Computed values

## F-exchanged Si(111):Cl (one Cl per top Si atom) with 5.2 Cl per nm² converted to F, removal of one surface atom as SiF2(g), cell area 1.15 nm²
rev-vdW-DF2//r2SCAN+rVV10 results
remark: not checked against measurements; an upper bound; its electronic state is in doubt
energy required for removal at the least strongly held site found, any ligands being taken from the surface: 4.44 eV

## monoclinic HfO2, molybdenum substitutional on hafnium (MoHf), q = +2, defect density 1×10²⁰ cm⁻³, without phonon-carrier scattering, orientational average
r2SCAN + T-matrix and Boltzmann transport results
remark: this method missed its lab check on dopants that give free carriers; the defect's scattering is probably a little low; the host's anharmonic force constants fit less well than usual
300 K lattice thermal conductivity with phonon MFPs boundary-limited to 20 nm: 4.91 W/(m K)
300 K lattice thermal conductivity with phonon MFPs boundary-limited to 100 nm: 7.50 W/(m K)
300 K lattice thermal conductivity with phonon MFPs boundary-limited to 1000 nm: 10.4 W/(m K)

## cubic GaSb (F-43m, No. 216), shear displacement of 1/2[1-10] across the (111) slip plane, shuffle-set slip, 10×10²⁰ valence-band holes per cubic centimeter
DFT (r2SCAN) results
remark: not checked against measurements
unstable stacking energy, atoms relaxed laterally as well as along the fault normal: 961 mJ/m²
normalised shear displacement at the peak of the γ-line, relaxed laterally and along the normal: 0.5

## amorphous In-Ga-Zn oxide (In:Ga:Zn = 2:3:1), In atom (neighbours O at 2.10, 2.17, 2.23 and 2.36 Å; H at 1.80 Å; nearest metal Ga at 3.17 Å; 1.8 Å from the defect) at an O vacancy holding one H (charge 0; as H on metal; the missing O was bonded to 1 In, 1 Ga and 1 Zn; nearest metals In at 1.9 Å, Zn at 2.1 Å, Ga at 2.3 Å, In at 3.3 Å and In at 3.4 Å)
DFT (r2SCAN) results
remark: a learned potential made the glass; it may ionize in a larger cell; this form is never the stable one in HSE06
s-projected atomic spin population (PAW sphere): -0.011 electrons
np↑ − np↓ within the atomic PAW sphere: 0.002 electrons
nd↑ − nd↓ in the atom's PAW sphere: 0.011 electrons